Simulation summary

r2SCAN+rVV10 predicts that monoclinic GaTe has a modulus of rigidity (G) of 15 GPa and an E-modulus of 37 GPa.

r2SCAN+rVV10 predicts that a (11-23)-oriented surface of Ta8Ru (R-3) has an electron work function of 4.8 eV.

rev-vdW-DF2 gives InAsSe (Pnma) a crystallographic density Dx of 5.52 g/cm3 and an energy relative to competing phases of 35 meV per atom.

DFT-r2SCAN predicts that TaWB2 (Amm2) has a formation enthalpy of -0.6 eV atom⁻¹.